Simulation summary

monoclinic cesium zinc indium phosphide (CsZnInP2) [C2/m, #12]
functional: HSE06
a: 13.60 angstrom
lattice parameter b: 4.209 angstrom
c-axis length: 10.12 angstrom
theoretical density: 4.347 g cm⁻³
average nearest-neighbor distance: 2.720 angstrom
angle between the a and c axes of the conventional cell: 98.50 °

Ti3TaAl8 [Amm2]
functional: r²SCAN
a: 7.968 angstrom
lattice parameter b: 3.908 angstrom
c-axis length: 12.13 angstrom

monoclinic Ge3Si11 [Cm, #8], Si-site Mg (site 4 of 11), Mg doping level: 3.03%
functional: r²SCAN
a: 16.95 angstrom
lattice parameter b: 3.897 angstrom
c-axis length: 9.546 angstrom
mean dopant-site bond length (CN = 4): 2.553 angstrom
ΔV/V (per-atom volumes): 1.328 %

rhombohedral Cu-Al compound Cu3Al4 [R-3m, #166]
functional: r²SCAN
a: 2.784 angstrom
c-axis length: 42.98 angstrom

monoclinic GeCu2O4 [C2/c, #15], Ge-site Ti, substituted fraction x = 1/4
functional: HSE06
a: 7.878 angstrom
lattice parameter b: 7.882 angstrom
c-axis length: 10.02 angstrom
mean dopant-site bond length (CN = 4): 1.821 angstrom
ΔV/V (per-atom volumes): 1.384 %

tetragonal Cs2NbClI5 [I4mm, #107], Cl-site Te, substituted fraction x = 1/4
functional: r²SCAN
a: 8.254 angstrom
c-axis length: 11.39 angstrom
average distance from the dopant atom to the nearest neighboring atom: 2.539 angstrom
ΔV/V (per-atom volumes): 0.736 %

TlCuTiSe3 [P21/m]
functional: r²SCAN
a: 8.344 angstrom
lattice parameter b: 3.758 angstrom
c-axis length: 9.642 angstrom
theoretical density: 6.581 g cm⁻³
average nearest-neighbor distance: 2.593 angstrom
angle between the a and c axes of the conventional cell: 112.7 °

Sr2AgSn5 [I4mm], Ge substituting for Sn (8-fold site), 1 in 20
functional: r²SCAN
a: 6.601 angstrom
c-axis length: 10.86 angstrom
mean dopant-site bond length (CN = 8): 3.116 angstrom
ΔV/V (per-atom volumes): -0.817 %

monoclinic Sr-Mg-Cu-Ga compound SrMgCu2Ga2 [C2/m, #12], Mg-site Ca, substituted fraction x = 1/4
functional: r²SCAN
a: 7.506 angstrom
lattice parameter b: 4.335 angstrom
c-axis length: 7.388 angstrom
mean dopant-site bond length (CN = 12): 2.902 angstrom
ΔV/V (per-atom volumes): 2.683 %

rhombohedral Y-Sc-Pd-In compound YSc2Pd4In [R-3m, #166], Y-site Gd, substituted fraction x = 1/4
functional: PBEsol
a: 4.681 angstrom
c-axis length: 22.93 angstrom
mean dopant-site bond length (CN = 8): 2.880 angstrom
ΔV/V (per-atom volumes): 0.191 %

monoclinic In3AsSb2 [C2/m, #12], Sb-site P (next to 5 In and 1 Sb), substituted fraction x = 1/8
functional: r²SCAN
a: 6.042 angstrom
lattice parameter b: 5.916 angstrom
c-axis length: 17.90 angstrom
ΔV/V (per-atom volumes): -2.006 %

4Hc-TaSe2, Se-site Ge (site 2 of 4), Ge doping level: 4.17%
functional: r²SCAN+rVV10
a: 3.474 angstrom
c-axis length: 25.52 angstrom
mean dopant-site bond length (CN = 3): 2.559 angstrom
ΔV/V (per-atom volumes): 0.234 %

monoclinic InWO4F [C2/m, #12]
functional: HSE06
a: 9.284 angstrom
lattice parameter b: 7.112 angstrom
c-axis length: 8.773 angstrom

tetragonal barium tantalum oxide (BaTa4O6) [P4/mmm, #123]
functional: r²SCAN
a: 4.187 angstrom
c-axis length: 8.191 angstrom
theoretical density: 11.07 g cm⁻³
average nearest-neighbor distance: 2.165 angstrom
mean bond length at the Ta site for 4-fold coordination: 2.103 angstrom

tetragonal NiC4N6 [P42/mnm, #136], Ni-site Ga, substituted fraction x = 1/4
functional: r²SCAN
a: 6.685 angstrom
c-axis length: 7.301 angstrom
mean dopant-site bond length (CN = 6): 2.032 angstrom
ΔV/V (per-atom volumes): 1.004 %

stibioclaudetite (SbAsO3) [P21/c], Si substituting for Sb, 1 in 8
functional: r²SCAN+D3(BJ)
a: 4.599 angstrom
lattice parameter b: 13.02 angstrom
c-axis length: 6.750 angstrom
mean dopant-site bond length (CN = 3): 1.652 angstrom
ΔV/V (per-atom volumes): 0.233 %